GGA-PBE run on PtPbCSn (P3m1), external pressure of 12 GPa finished: density of states within about 0.2 eV of the Fermi level = 0.433 states/eV per atom
LDA run on TiTa2NbN4 (R3m) finished: density of states within about 0.2 eV of the Fermi level = 0.435 states/eV per atom